| formula | space group | system | theory | E_vac − E_VBM [eV] |
|---|---|---|---|---|
| In2GaAs2Sb | Imm2 | (010) surface, 12.9 Å film | r2SCAN+D3(BJ) | 4.75 |
| SnSSe | C2/m, no. 12 | two-dimensional (2D) nanosheet, layer count 2 | rev-vdW-DF2 | 6.32 |